Simulation summary

h-BN (P63/mmc), Be on B's site next to Be on B's site, at the measured lattice, charge +1, spin 3/2, about C1 symmetry, nucleus: Be with 4 N at 1.62 to 1.95 Å, part of the defect, 1.62 Å from the atom with the most spin / DFT-HSE06 / smallest-magnitude principal ⁹Be hyperfine value: 3.61 MHz / middle in absolute value of the three ⁹Be principal hyperfine couplings: 4.03 MHz / principal ⁹Be hyperfine coupling largest in magnitude: 4.61 MHz
C (Fd-3m), substitutional Al paired with substitutional Be, charge +1, spin 1, about C3v symmetry, nucleus: Be with 6 C at 1.66 to 1.85 Å and 1 Al at 1.94 Å, part of the defect, 3.46 Å from the atom with the most spin / DFT-HSE06 / smallest-magnitude principal ⁹Be hyperfine value: 0.67 MHz / middle in absolute value of the three ⁹Be principal hyperfine couplings: 0.67 MHz / principal ⁹Be hyperfine coupling largest in magnitude: 0.82 MHz